{"compound": "non-crystalline Ga-Zn oxide of metal composition Ga:Zn = 2:1", "system": "Ga atom (bonded to 4 O; 3.25 Å from the defect) at an O vacancy (charge +2; the missing O was bonded to 2 Ga and 1 Zn; nearest metals Zn at 2.2 Å, Ga at 2.7 Å, Ga at 3.3 Å, Ga at 3.5 Å and Zn at 3.5 Å)", "method": "r2SCAN", "remark": "such values missed their lab check; a learned potential made the glass", "C_Q (e²qQ/h) of ⁷¹Ga [MHz]": 18.1, "EFG asymmetry parameter η": 0.68}
{"compound": "m-hafnia", "system": "La dopant on a Hf site neighboring a S dopant on an O site, charge -1, on the O site with 3 Hf at 2.04 to 2.14 Å, atom: Hf with 6 O at 2.06 to 2.23 Å and 1 S at 2.42 Å, 2.4 Å from the defect", "method": "HSE06 ΔSCF on r2SCAN geometries", "remark": "such values missed their lab check, which had only other elements; the frozen core may make Hf's shifts 10 to 20% too large", "Hf 4f core-level shift relative to the perfect crystal [eV]": -0.48}
{"compound": "substitutional P on the Si site with added H near the HfSiO4/Si(001) interface", "system": "3.2 Å into the Si from interface 1, the upper (001) face of Si against HfSiO4", "method": "TASK", "remark": "one site in one model; shallow levels aren't counted; its depth differs with its charge", "charge state of lowest formation energy with EF at the silicon valence band edge [e]": 2, "q(EF = EC), Si [e]": 0.00}
{"compound": "heavily doped GaAs (F-43m) with 1.56% substitution of Ga by Sc ([Sc] = 3.4×10²⁰ cm⁻³)", "system": "periodic array of neutral dopants, at the undoped r2SCAN lattice, no spin-orbit coupling", "method": "r2SCAN", "remark": "the same calculation in HSE06 missed its lab check", "calculated doping-induced change in the separation of the host-like conduction and valence band edges [eV]": 0.062}